Calculated properties

r²SCAN gives Cs₂TeO₄ [I4/mmm] a Debye temperature ΘD from the average sound velocity of 292.6 K.

PBEsol gives zinc-blende CdS [F-43m] a Debye temperature ΘD from the average sound velocity of 220.2 K, an elastic stiffness coefficient c11 of 98.55 GPa, an elastic stiffness coefficient c12 of 47.01 GPa, an elastic stiffness coefficient c13 of 64.67 GPa, an elastic stiffness coefficient c33 of 83.08 GPa and an elastic stiffness coefficient c44 of 26.92 GPa. Experiment gives CdS (wurtzite, P63mc) a Debye temperature of 219.32 K (from elastic constants).

r²SCAN predicts that LuV₂ [P6/mmm] has a Debye temperature ΘD from the average sound velocity of 301.6 K.

LDA gives BaLuTe₂Br [P4/mmm] a Debye temperature ΘD from the average sound velocity of 193.1 K.